The point defect B(C) in Nb5C2N3 (P-6m2) (1 in 8) was studied in PET-MAD-S 1.6 (machine-learned potential), where its substitutional energy equals 1.01 eV.

Si substituting for As (site 1 of 2) in BaSrPd4As4 (C2/m) (1 in 12) was studied in SevenNet-0 (machine-learned potential), where its substitutional energy equals -0.15 eV.

The point defect Sb(S) (site 4 of 7) in W2Mo2S7Se (Cm) (1 in 14) was studied in r2SCAN meta-GGA (remark: doubtful: it includes the strain energy of another functional's geometry), where its substitutional energy equals 2.81 eV.

Within MACE-MPA-0 (machine-learned potential), the point defect Cd(Sc) in ScIn3O6 (R3) (1 in 4) is found to have a substitutional energy of 6.72 eV.

Within DFT (PBE), the point defect Mg(Li) in Na2Li2Ba3SrH12 (P-4m2) (1 in 4) is found to have a substitutional energy of 0.83 eV.

The point defect Sn(Ga) (site 2 of 2) in BaGa2 (P4/nmm) (1 in 16) was studied in DFT (PBEsol), where its substitutional energy equals -0.22 eV.

The point defect Zr(Ti) in cubic SrTiO3 (1 in 7) was studied in rev-vdW-DF2 (remark: doubtful: it includes the strain energy of another functional's geometry), where its substitutional energy equals -0.35 eV.

Within MACE-MPA-0+D3(BJ) (machine-learned potential), the point defect S(Se) in alpha-CdIn2Se4 (1 in 16) is found to have a substitutional energy of -0.14 eV.

The point defect Se(N) (next to 2 In and 4 Sc) in ordered Sc0.5In0.5N (P4/mmm) (1 in 16) was studied in AM05 (remark: doubtful: it includes the strain energy of another functional's geometry), where its substitutional energy equals 2.23 eV.

Within PBE+D3(BJ), the point defect O(N) in Ge3N4 (I-43d) (1 in 16) (remark: doubtful: it includes the strain energy of another functional's geometry) is found to have a substitutional energy of -0.51 eV.

The point defect Cd(Al) (site 3 of 4) in ordered AlSe0.75S0.25 (P3m1) (1 in 16) was studied in optB88-vdW (remark: doubtful: it includes the strain energy of another functional's geometry), where its substitutional energy equals 1.62 eV.

Within DFT (PBE), the point defect In(Zn) in ordered Zn0.25Cd0.75O (P-43m) (1 in 4) (remark: doubtful) is found to have a substitutional energy of -0.50 eV.

Within PET-OMat-S+D3(BJ) (machine-learned potential), the point defect Al(Hf) in Mg2GeHfO6 (R3) (1 in 4) is found to have a substitutional energy of 3.22 eV.

The point defect As(S) (site 2 of 3) in ordered SnS1.5Te0.5 (P3m1) (1 in 12) was studied in r2SCAN meta-GGA (remark: doubtful: it includes the strain energy of another functional's geometry), where its substitutional energy equals 1.55 eV.

The point defect Mn(W) (site 2 of 2) in NbW2Mo2C5 (P3m1) (1 in 8) was studied in DFT (PBEsol), where its substitutional energy equals 0.87 eV.

Within SevenNet-0 (machine-learned potential), the point defect C(N) (next to 3 Hf and 3 Ti) in HfZrTiN3 (P3m1) (1 in 12) is found to have a substitutional energy of 1.51 eV.

Within DFT-LDA, the point defect Te(Se) in Ag2Se (P212121) (1 in 8) (remark: doubtful: it includes the strain energy of another functional's geometry) is found to have a substitutional energy of 0.20 eV.

The point defect Al(Si) (site 5 of 6) in ordered Ge0.4Si0.6 (R3m) (1 in 24) was studied in DFT-LDA (remark: doubtful: it includes the strain energy of another functional's geometry), where its substitutional energy equals 0.43 eV.

Within PET-OMat-S (machine-learned potential), the point defect Cu(Ni) (site 1 of 2) in CoNi3Si8 (Pmmm) (1 in 6) is found to have a substitutional energy of 1.69 eV.

Within PET-OMAD-S (machine-learned potential), Sn substituting for Al (next to 12 Al) in CuAl3 (P4/mmm) (1 in 24) is found to have a substitutional energy of 0.68 eV.

The point defect In(Bi) (site 2 of 3) in PtBi2 (P31m) (1 in 18) was studied in SevenNet-0 (machine-learned potential), where its substitutional energy equals -0.22 eV.

Within DFT (PBE), the point defect In(Ge) (4-fold site) in CaBe2Ge2 (Cmme) (1 in 12) is found to have a substitutional energy of 0.70 eV.

Within PBE+D3(BJ), the point defect As(Te) in BiSbSe2Te (R3m) (1 in 7) is found to have a substitutional energy of 0.81 eV.

The point defect C(Ge) in Ge (1 in 32) was studied in r2SCAN meta-GGA (remark: doubtful: it includes the strain energy of another functional's geometry), where its substitutional energy equals 2.20 eV.

Within PBE+D3(BJ), Pb substituting for Al (site 1 of 2) in dhcp Al (P63/mmc) (under +2% of biaxial strain in the (0001) plane, 1 in 36) (remark: doubtful: it includes the strain energy of another functional's geometry) is found to have a substitutional energy of 1.54 eV.

The point defect Pb(Ti) in NaTiO2 (R3m) (1 in 7) was studied in DFT-LDA (remark: doubtful: it includes the strain energy of another functional's geometry), where its substitutional energy equals 6.17 eV.

Within DFT (PBEsol), the point defect S(N) (next to 4 Ga) in Ga3AlN2P2 (Cm) (1 in 8) is found to have a substitutional energy of -0.09 eV.

Within SevenNet-l3i5 (machine-learned potential), the point defect N(O) (site 1 of 2) in ordered Ga0.5Al1.5O3 (R3) (1 in 24) is found to have a substitutional energy of 5.37 eV.

The point defect O(N) (site 5 of 5) in Ta4W2CN5 (Pm) (1 in 10) was studied in r2SCAN meta-GGA, where its substitutional energy equals -0.72 eV.